Calculated properties

Formula & Case & Method & Remark & ²⁹Si A-tensor principal component of least magnitude [MHz] & ²⁹Si hyperfine parameter A$_2$ (principal values ordered by magnitude) [MHz] & ²⁹Si HF tensor principal value A$_{ii}$ (largest in magnitude) [MHz] \\
\hline
4H-silicon carbide & $\mathrm{Ga_{Si}}$–$\mathrm{S_{C}}$ pair, 4H polytype, charge 0, spin 1/2, on the hexagonal site of C and the hexagonal site of Si, about C1 symmetry, nucleus: Si with 4 C at 1.87 to 1.89 Å, 3.1 Å from the atom with the most spin & HSE06 & may not be the lowest state of this charge; the cell is far too small for this state; sensitive to the k-mesh; rough, as it's sensitive to the k-mesh; the isotropic part lacks core polarization & -33.1 & -33.2 & -36.7 \\